Computed values

Within r2SCAN with half a core hole, an O atom (neighbours Zn at 1.97 Å (which has 4 O), In at 2.08 Å (5 O), In at 2.17 Å (6 O)) in a-InGaZnO4 (cooling rate 3 K/ps) (defect-free, quenched sample 1, 1 eV broadening, energy scale calibrated to ZnO's measured peak) (remark: not checked against measurements; a learned potential made the glass) is found to have a peak cross-section of the O K-edge absorption (1st of 2 peaks) of 1.15 Mb and a peak cross-section of the O K-edge absorption (2nd of 2 peaks) of 0.94 Mb.